Compound	Symmetry	Functional	Remark	Result
Nd2As4O9	P-1	DFT (r2SCAN)	4f levels left out	theoretical energy gap 3.74 eV
ScFe6Al6	Immm	DFT (r2SCAN)	-	energy gain of noncollinear order over the lowest collinear state 0.0 meV per magnetic atom; stabilisation energy of non-collinear magnetic order at fixed crystal structure 0.0 meV per magnetic atom; energy gain of noncoplanar order over the lowest coplanar or collinear state 0.0 meV per magnetic atom; stabilization energy of the most stable spin configuration found, collinear or not, relative to the trial's own configuration 0.0 meV per magnetic atom; net magnetisation per magnetic atom with non-collinear spins allowed 1.94 Bohr magnetons; net magnetization after relaxing the spin orientations 0.76 T